Task: estimate the r2SCAN meta-GGA result for L12 MnNi3 [Pm-3m] (-0.8% biaxial strain in the (001) plane).
Answer: net magnetization 1.39 μ_B/atom
In experiments on unstrained MnNi3 (Cu3Au type (L1_2), Pm-3m), the saturation moment per atom is 1.02 μB.

Q: What does HSE06 hybrid DFT give for FeBe3 [P4/mmm] (-0.8% uniaxial strain along [110]) (remark: not the ground state; doubtful: it relaxed to a cell whose proportions differ from the given one's by over 8%)?
A: The net magnetization is 0.00 μ_B/atom.

Q: What does DFT (PBEsol) give for MgRuGe2O6 [C2/m] (lattice fixed to that of MgRuPb2O6)?
A: The net magnetization is 0.06 μ_B/atom.

Task: estimate the HSE06 hybrid DFT result for MgTiAu2Si2 [P-6m2].
Answer: net magnetization 0.01 μ_B/atom

Q: What does HSE12s give for V2S3Te [P3m1]?
A: The net magnetization is 0.45 μ_B/atom.

Q: What does HISS give for CrWPt2 [C2/m]?
A: The net magnetization is 0.76 μ_B/atom.

Task: estimate the MS-B86bl result for VZnSe2 [P-4m2] (lattice fixed to that of VMnSe2).
Answer: net magnetization 0.00 μ_B/atom

Task: estimate the DFT (PBEsol) result for CaFe2Al3 [P4/mmm] (shear strain of +3.38% between the [110] and [001] directions) (remark: doubtful: it relaxed to a cell whose proportions differ from the given one's by over 8%).
Answer: net magnetization 0.18 μ_B/atom